First-principles data

Crystal  Symmetry  Method  Energy separation ΔE to the next valence band [eV]
Cs$_{2}$BaPuO$_{6}$  Fm$\bar{3}$m  r²SCAN  0.00
RbScP$_{2}$S$_{7}$  C2  r2SCAN+rVV10  0.22
SnI$_{2}$ (tin diiodide)  P6$_{3}$mc  r2SCAN+rVV10  0.45
Ag2ZnSiO4  I-4  r²SCAN  0.09
CsAuPo  Pmma  r2SCAN+rVV10  0.26
Rb2AgSrCl5  Cmc21  r2SCAN+rVV10  0.00
LiThNSe  R$\bar{3}$m  r²SCAN  0.89
La$_{5}$C$_{2}$I$_{9}$  P$\bar{1}$  r2SCAN+rVV10  0.03
K$_{4}$Mg$_{2}$SnGe  Amm2  r²SCAN  0.25
sainfeldite (Ca$_{5}$(HAsO$_{4}$)$_{2}$(AsO$_{4}$)$_{2}$·4H$_{2}$O)  -  r²SCAN  0.00
Tl$_{3}$NbSe$_{2}$S$_{2}$  Fmm2  r2SCAN+rVV10  0.42
anti-B-sesquioxide-type magnesium nitride  -  r²SCAN  0.00
Fr$_{2}$HoAgF$_{6}$  Fm$\bar{3}$m  r²SCAN  0.00
CaO$_{2}$ (calcium peroxide)  Pna2$_{1}$  r²SCAN  0.00
CsRbPbF6  P312  r²SCAN  0.00
HfOsBe$_{4}$  F$\bar{4}$3m  r²SCAN  1.07
Na$_{3}$Rh(NO$_{2}$)$_{6}$ (sodium hexanitritorhodate(III))  R$\bar{3}$m  r²SCAN  0.00
RaCaOsO6  P312  r²SCAN  0.14
K$_{2}$Ge$_{3}$Br$_{8}$  C2/m  r2SCAN+rVV10  0.02
HgMoO$_{4}$ (mercury(II) molybdate)  C2/c  r²SCAN  0.00
Cs$_{4}$RbCl$_{5}$  I4/mmm  r2SCAN+rVV10  0.00
Th$_{3}$Bi$_{4}$  I$\bar{4}$3d  r2SCAN+rVV10  0.00
CsRbSnCl$_{6}$  P312  r2SCAN+rVV10  0.00
ZnPdTeO$_{6}$  P$\bar{3}$1c  r²SCAN  0.00
Ga$_{7}$AlO$_{12}$  P$\bar{1}$  r²SCAN  0.02
C$_{5}$H$_{5}$ON$_{3}$  P$\bar{1}$  r2SCAN+rVV10  0.13
Ba2Bi2O2Te3  C2/m  r2SCAN+rVV10  0.44
RbLaSe2  R-3m  r2SCAN+rVV10  0.00
C$_{6}$H$_{4}$Br$_{2}$S$_{3}$  P2$_{1}$/c  r2SCAN+rVV10  0.00
KAg(SO4)2  P-1  r²SCAN  0.12
Tl$_{3}$LaSm$_{2}$S$_{6}$  C2/m  r2SCAN+rVV10  1.06
Ba$_{2}$PmAg$_{5}$S$_{6}$  C2/m  r²SCAN  0.29